rhombohedral AlLa2Pd6 (space group R-3m); r2SCAN-L (remark: doubtful: it includes the strain energy of another functional's geometry); formation energy: -0.86 eV per atom
rhombohedral InSbTe2 (space group R-3m); hybrid DFT (HSE06) (remark: doubtful: it includes the strain energy of another functional's geometry); formation energy: -0.18 eV per atom
monoclinic ordered GeS0.25Se0.5Te0.25 (space group Pm), 2D slab, layer count 1; r2SCAN+rVV10; formation energy: -0.05 eV per atom
TaNb2W8 (space group C2/m); r2SCAN+rVV10; formation energy: -0.06 eV per atom
NaLi3Ru4O8 (space group C2/m); DFT (PBEsol); formation energy: -1.24 eV per atom
monoclinic Ag2Au4Li3 (space group C2/m); r2SCAN+D4+SOC (remark: doubtful: it includes the strain energy of another functional's geometry); formation energy: -0.33 eV per atom
monoclinic Se6TeTi2 (space group C2/m), 2D slab, layer count 1; rVV10; formation energy: -0.58 eV per atom
orthorhombic B2Co3Fe (space group Fmm2); DFT (PBEsol); formation energy: -0.32 eV per atom
Y2TaNbN4O2 (space group C2); MACE-MPA-0+D3(BJ) (machine-learned potential); formation energy: -1.97 eV per atom
Ti6GeSi2 (space group P-62m); rVV10 (remark: doubtful: it includes the strain energy of another functional's geometry); formation energy: -0.56 eV per atom
PtCu6 (space group R-3); DFT (PBEsol); formation energy: -0.07 eV per atom
Hf2TiCu3Ga3 (space group Amm2); r2SCAN+SOC; formation energy: -0.39 eV per atom
monoclinic ordered Hf0.6Zr0.4S1.2Te0.8 (space group Cm); BEEF-vdW (remark: doubtful: it includes the strain energy of another functional's geometry); formation energy: -1.29 eV per atom
ScHfIr2 (space group P4/mmm); PET-MAD-S 1.6 (machine-learned potential); formation energy: -1.07 eV per atom
cubic ordered VCoSi0.75Ge0.25 (space group P-43m); SevenNet-l3i5 (machine-learned potential); formation energy: -0.40 eV per atom
monoclinic ordered PbS0.2Se0.4Te0.4 (space group C2/m); revTPSS (remark: doubtful: it includes the strain energy of another functional's geometry); formation energy: -0.49 eV per atom
La2ScZn (space group P4mm); DFT (PBEsol); formation energy: -0.13 eV per atom
orthorhombic CoSe2 (space group Pnnm); DFT (PBEsol); formation energy: -0.37 eV per atom; vs expt.: CoSe2 (phase not stated): formation enthalpy = -105.5 kJ/mol (298 K)
orthorhombic AlRbS2 (space group Ama2); DFT (r2SCAN); formation energy: -1.51 eV per atom
tetragonal NpPd2Si2 (space group I4/mmm); DFT (PBEsol) (remark: not the ground state); formation energy: -0.56 eV per atom
tetragonal AuBaIn3 (space group I4mm); MACE-MPA-0 (machine-learned potential); formation energy: -0.50 eV per atom
tetragonal N4NbTa2Zr (space group P4mm); PET-MAD-S 1.6 (machine-learned potential); formation energy: -1.29 eV per atom
tetragonal Al2LiSc2 (space group P4/mbm); GAM (remark: doubtful: it relaxed to a cell whose proportions differ from the given one's by over 8%); formation energy: -0.01 eV per atom
monoclinic Lu2Sc4SiZn5 (space group C2/m); DFT (PBEsol); formation energy: -0.43 eV per atom